r2SCAN gives the (010) surface of Cu1 Ge12 P3 Si16 [P1, No. 1] a surface energy of 1.20 J/m2. r2SCAN gives the (100) surface of ZnSb2O6 [P42/mnm] a surface energy of 1.33 J/m2. r2SCAN+rVV10 gives the (10-14) surface of In1 K1 O2 [R-3m, No. 166] a surface energy of 0.75 J/m2. r2SCAN predicts that the (10-12) surface of As2 Ca1 Cu1 Y1 [P63mc, No. 186] has a surface energy of 1.13 J/m2. r2SCAN+rVV10 predicts that the (10-17) surface of pilsenite (Bi4Te3) has a surface energy of 0.43 J/m2. r2SCAN gives the (211) surface of Ni2 Sc2 Zn1 [P4/m, No. 83] (non-spin-polarized) a surface energy of 1.46 J/m2. r2SCAN+rVV10 predicts that the (110) surface of ordered Mg0.2Hg0.8Se [I-4, No. 82] (remark: perhaps lowered by a distortion) has a surface energy of 0.36 J/m2. r2SCAN predicts that the (11-20) surface of stillwellite-type BaBAsO5 has a surface energy of 0.57 J/m2. r2SCAN gives the (21-31) surface of ω-Hf a surface energy of 2.15 J/m2. r2SCAN gives the (331) surface of Sc2RuIn [Fm-3m] a surface energy of 1.38 J/m2. r2SCAN gives the (011) surface of Ag2 Cd1 S1 Se3 Si1 [Pc, No. 7] a surface energy of 0.25 J/m2. r2SCAN gives the (10-2) surface of K3TbF6 [P21/c] a surface energy of 0.33 J/m2. r2SCAN+rVV10 predicts that the (100) surface of In4 Mg7 Pr3 [C2/m, No. 12] has a surface energy of 1.11 J/m2. r2SCAN predicts that the (001) surface of B1 Ge2 V5 [I4/mcm, No. 140] has a surface energy of 2.02 J/m2. r2SCAN gives the (211) surface of L12 TiZn3 [Pm-3m, No. 221] a surface energy of 1.69 J/m2. r2SCAN predicts that the (20-21) surface of Al3 C1 Zr5 [P63/mcm, No. 193] has a surface energy of 1.96 J/m2. r2SCAN gives the (110) surface of Nb3 P1 [I-4, No. 82] a surface energy of 2.07 J/m2. r2SCAN predicts that the (010) surface of Ag2O3 [Fdd2] (remark: may be polar) has a surface energy of 0.91 J/m2. r2SCAN predicts that the (010) surface of Mg1 N2 Ti4 [Cmcm, No. 63] has a surface energy of 1.74 J/m2. r2SCAN gives the (001) surface of Fe13Zn3 [Amm2] a surface energy of 2.14 J/m2. r2SCAN+rVV10 predicts that the (101) surface of As1 Sc1 Te1 [Pnma, No. 62] has a surface energy of 0.72 J/m2. r2SCAN gives the (100) surface of ordered Mg0.5Cd0.5Se [P-4m2, No. 115] a surface energy of 0.46 J/m2. r2SCAN+rVV10 gives the (331) surface of L21 TbCu2In a surface energy of 1.65 J/m2. r2SCAN gives the (20-1) surface of Fe8 In2 Si1 [C2/m, No. 12] a surface energy of 1.56 J/m2. r2SCAN+rVV10 predicts that the (11-23) surface of Se3 Sn2 Tl1 [P-3m1, No. 164] (remark: perhaps lowered by a distortion) has a surface energy of 0.33 J/m2. r2SCAN+U predicts that the (101) surface of CaNdCoO4 [I4mm] (no spin) (remark: may be polar) has a surface energy of 1.76 J/m2. r2SCAN predicts that the (010) surface of Ir1 Mn2 [Cmcm, No. 63] has a surface energy of 2.32 J/m2. r2SCAN predicts that the (101) surface of Fe5B2 [Cmmm] has a surface energy of 2.56 J/m2. r2SCAN predicts that the (100) surface of orthorhombic AgInS2 has a surface energy of 0.44 J/m2. r2SCAN predicts that the (111) surface of B1 Mo1 Nb1 [Cmcm, No. 63] has a surface energy of 3.03 J/m2. r2SCAN predicts that the (211) surface of Ge1 P4 Sn1 Zn2 [I-4, No. 82] has a surface energy of 0.91 J/m2. r2SCAN+rVV10 gives the (30-2) surface of Cu2 Se2 Sn1 Te2 Zn1 [P1, No. 1] (remark: may be polar) a surface energy of 0.55 J/m2.